First-principles data

- cubic sodium chloride (100)/rock-salt lithium fluoride (100): r2SCAN+rVV10 with HSE06 band edges ΔE_v (NaCl relative to LiF) 2.48 eV, ΔE_c (NaCl relative to LiF) -2.69 eV